At the r2SCAN+rVV10//rev-vdW-DF2 level, the reaction CHC(O)O* + O* → CC(O)O* + OH* on Mo(321) (remark: not checked against measurements) shows a ΔE of reaction with adsorbates at infinite separation of 0.26 eV.
At the rev-vdW-DF2 level, the band of the Si-B stretch of BH2 bonded to Ge and Si (mixed with the skeletal bend at Ge bonded to B and two Si; motion of the slab's own bonds; one mode per cell) at the reacting site after the step BH3(g) → BH2* + H* (at the two atoms of one dimer (bare Si and bare Ge)) on Si (001) (2×1 phase, H-capped elsewhere) (slab model with a cell area of 2.4 nm²) (remark: the product may have lower forms) shows a harmonic frequency of 473 cm^-1.
According to ωB97X-D3(BJ), the homogeneous gas-phase silylation step MoO2Br2 + SiH2Cl2 → MoO2(SiHCl2)Br + HBr (remark: a species has a lower, rearranged form) has an interatomic distance R(Mo-Si) of the newly created bond in the first product of 2.53 Å, a Mayer bond order of the first product's new molybdenum–silicon bond of 0.89 and a q_Hirshfeld(Mo) in product 1 of 0.74 e.
According to B2GP-PLYP-D3(BJ)//ωB97X-D3(BJ), dissociative electron ionisation of an isolated CrH molecule into Cr⁺, neutral H and 2 outgoing electrons (remark: not checked against measurements) has an Eth (thermochemical, 0 K) of 8.89 eV.